luzonite-type Ga0.75Al0.25As, sodium interstitial (Na_i), ordered alloy, chemical potentials referenced to the elemental phases by rev-vdW-DF2 with HSE06 band edges (remark: a lower state may be missing; not checked against measurements) → formation energy with the Fermi level at midgap 0.84 eV, lowest-formation-energy charge state at midgap 1 e
bare Ir(111), surface Ir atom (bonded to 9 Ir, and to Si of the adsorbate; 0.1 Å above the adsorbate-free surface's top heavy atom; one of 2 alike) beside intact adsorbed SiCl2, coverage 0.98 per nm² by r2SCAN on r2SCAN+rVV10 geometries (remark: at best metastable, as a reacted form is lower) → ground-state Bader charge of Ir -0.51 e, QTAIM charge of Ir in the presence of the core hole, including the hole's charge -0.62 e